First-principles data

Within DFT-r2SCAN, tetragonal Np1 O6 Pt1 Rb2 (space group I4/mmm) is found to have a formation energy of -1.99 eV per atom.
Within r²SCAN+rVV10, monoclinic Ce1 Cs2 Np2 Se6 (space group C2/m) is found to have a formation energy of -1.83 eV per atom.
Within DFT-r2SCAN, rhombohedral Au1 N1 Ti2 (space group R-3m) is found to have a formation energy of -1.22 eV per atom.
Within r²SCAN+rVV10, monoclinic C18H16Ge (space group C2/c) is found to have a formation energy of 0.10 eV per atom.
Within DFT-r2SCAN, orthorhombic Mg1 Si3 Y1 (space group Cmcm) is found to have a formation energy of -0.33 eV per atom.
monoclinic Cs1 Ru1 Se2 (space group C2/c) was studied in r²SCAN+rVV10, where its formation energy equals -0.71 eV per atom.
Within r²SCAN+rVV10, monoclinic La6 P2 Si1 Te3 (space group C2/m) is found to have a formation energy of -1.74 eV per atom.
hexagonal Co1 Ga3 Pr8 (space group P63mc) was studied in DFT-r2SCAN, where its formation energy equals -0.36 eV per atom.
Within DFT-r2SCAN, Sc2NbCo2 (space group Immm) is found to have a formation energy of -0.11 eV per atom.
rhombohedral Ce1 Cl8 Co2 Rb1 (space group R-3) was studied in r²SCAN+U+rVV10, where its formation energy equals -1.73 eV per atom.
VMoAl (space group P3m1) was studied in DFT-r2SCAN, where its formation energy equals -0.26 eV per atom.
NaHg2AlF8 (space group C2/m) was studied in DFT-r2SCAN, where its formation energy equals -2.56 eV per atom.